Computed values

AgCu$_2$Zn$_3$ [P4/mmm, tetragonal]; HSE06 hybrid DFT; density of states within about 0.4 eV of the Fermi level 0.188 states/eV per atom
Sr$_2$ZrAlO$_6$ [Fm$\bar{3}$m, cubic]; HSE06 hybrid DFT; density of states within about 0.4 eV of the Fermi level 0.363 states/eV per atom
(010) MgBi$_2$O$_4$ surface [C2/m, monoclinic], d$_{slab}$ = 6.7 Å; HSE06 hybrid DFT; mean distance to the nearest neighbour 2.013 Å; distance between the film's outermost nuclei 5.148 Å; shortest distance between two atoms 1.942 Å
Sc$_3$Ge$_2$ [R$\bar{3}$, rhombohedral], neutral scandium self-interstitial (Sc$_{\mathrm{i}}$), calculated in a cell of 30 atoms; r2SCAN+rVV10; density of states within about 0.4 eV of the Fermi level 0.710 states/eV per atom
MgCN$_2$ (magnesium carbodiimide) [R$\bar{3}$m, rhombohedral]; HSE06 hybrid DFT; calculated widest gap near the Fermi level 5.055 eV; calculated gap between filled and empty levels 5.055 eV
(110) Sc$_5$Co$_4$Cu surface [P4/mmm, tetragonal], d$_{slab}$ = 8.7 Å; HSE06 hybrid DFT; work function 3.73 eV
Ca$_2$Au$_4$Zn$_3$Sn [P$\bar{4}$m2, tetragonal], neutral zinc vacancy (V$_{\mathrm{Zn}}$) (8-fold site), 30 atoms per supercell, pure elements as reference; HSE06 hybrid DFT (remark: doubtful: it includes the strain energy of another functional's geometry); defect formation energy 0.84 eV
Au$_4$Ga$_3$Sb$_3$ [P3m1, trigonal]; HISS; density of states within about 0.4 eV of the Fermi level 0.277 states/eV per atom
Pb$_2$SeO$_4$F$_2$ [C2/c, monoclinic]; DFT (PBEsol); lowest optical phonon at the zone centre (negative if imaginary) 37.90 cm⁻¹
AgBGeO4 [I-4]; RS-DDH; calculated widest gap near the Fermi level 4.543 eV; calculated gap between filled and empty levels 4.543 eV
Li$_2$CuO$_2$ (dilithium cuprate) [C2/m, monoclinic], substitutional selenium impurity at the oxygen site (Se$_{\mathrm{O}}$), substitution level 1/12; optPBE-vdW (remark: doubtful: it includes the strain energy of another functional's geometry); substitution energy 3.66 eV
TaNb$_6$MoC$_4$ [P3m1, trigonal], neutral molybdenum vacancy (V$_{\mathrm{Mo}}$), calculated in a cell of 48 atoms; DFT (PBEsol); density of states within about 0.4 eV of the Fermi level 0.513 states/eV per atom
La2NiSn4 [Amm2], (010) surface, 11.3 Å film; DFT (PBEsol); work function 3.74 eV
MgYAl4 [P-3m1], Sn substituting for Mg, 1 in 6; r2SCAN meta-GGA; substitution energy 0.59 eV
(0001) RhCu$_3$Ga$_3$ surface [P6$_3$/m, hexagonal], d$_{slab}$ = 6.2 Å; DFT (PBEsol); work function 4.72 eV
Hf$_2$Nb$_2$CN$_3$ [P4/mmm, tetragonal], substitutional molybdenum impurity at the hafnium site (Mo$_{\mathrm{Hf}}$) (next to 6 N), substitution level 1/8; r2SCAN meta-GGA; lattice constant a 4.456 Å; lattice constant c 4.530 Å; mean distance from the doped site to its 6 nearest neighbours 2.254 Å; change in volume per atom -0.641 %
Ti4RuFe3 [P4/mmm], (110) surface, 10.4 Å film; r2SCAN meta-GGA; calculated band gap 0.00 eV
Pt6Ni2Al, (001) film, about 8 Å thick (on the ordered crystal's own axes), with Ir for the outermost Pt; rMS-RPBEl; density of states within about 0.2 eV of the Fermi level 1.276 states/eV per atom; spin polarisation near the Fermi level -25.79 %; largest spin moment on one atom 0.600 μB
HfIrRh$_2$ [P4/mmm, tetragonal], neutral hafnium vacancy (V$_{\mathrm{Hf}}$), calculated in a cell of 32 atoms; DFT (PBEsol); density of states within about 0.4 eV of the Fermi level 0.939 states/eV per atom
W7Ag [Cmmm], (010) surface, 4.4 Å film; vdW-DF3-opt1; work function 4.73 eV
ordered Hf$_3$In$_{0.75}$Ga$_{0.25}$ [P4/mmm, tetragonal], substitutional zirconium impurity at the hafnium site (Zr$_{\mathrm{Hf}}$) (site 1 of 5), substitution level 1/24; r2SCAN meta-GGA; density of states within about 0.4 eV of the Fermi level 0.785 states/eV per atom
AgInSn [P2/m, monoclinic]; DFT-LDA (remark: doubtful: it includes the strain energy of another functional's geometry); energy of formation 0.04 eV per atom
(11$\bar{2}$0) RhPtCu$_2$ surface [R3m, rhombohedral], d$_{slab}$ = 8.0 Å; SOGGA; work function 4.73 eV
Ti5Si3 [P63/mcm], Co substituting for Si, 1 in 12; DFT-LDA; density of states within about 0.4 eV of the Fermi level 0.825 states/eV per atom
AgGaS2 [Pmn21], (100) surface, 5.8 Å film; r2SCAN meta-GGA; electron affinity 4.06 eV
Co$_7$Pt [Fm$\bar{3}$m, cubic]; PBEsol+DMFT; largest lasting moment of a d shell in the paramagnet 1.086 μB; largest instantaneous moment of a d shell 1.727 μB
Ba$_6$IrPtAu$_2$ [R3, rhombohedral]; r2SCAN meta-GGA; density of states within about 0.4 eV of the Fermi level 0.634 states/eV per atom
Li$_3$H$_3$N$_2$ [Pm, monoclinic], neutral hydrogen vacancy (V$_{\mathrm{H}}$) (site 1 of 2), 32 atoms per supercell, pure elements as reference; DFT (PBEsol); defect formation energy 2.45 eV
Y2PtAg [P4/mmm]; r2SCAN meta-GGA; energy of formation -0.83 eV per atom
W$_3$Mo$_2$Ni [Amm2, orthorhombic]; HSE06 hybrid DFT (remark: doubtful: it includes the strain energy of another functional's geometry); energy of formation 0.20 eV per atom
CrB-type yttrium monosilicide, substitutional scandium impurity at the yttrium site (Sc$_{\mathrm{Y}}$), substitution level 1/16; HSE06 hybrid DFT; density of states within about 0.4 eV of the Fermi level 0.406 states/eV per atom
Nb$_2$MoTe$_6$ [C2/m, monoclinic], atomically thin sheet, thickness of 2 layers; r2SCAN+D3(BJ); cleavage energy 0.46 J/m²